Computed values

| compound | space group | functional | result |
|---|---|---|---|
| Ra2AuInO4 | P4/mmm | r²SCAN | atomic volume 19.1 Å³/atom |
| Sc5MgAl4 | P4/mmm | r²SCAN | N(EF) 0.48 per eV per atom |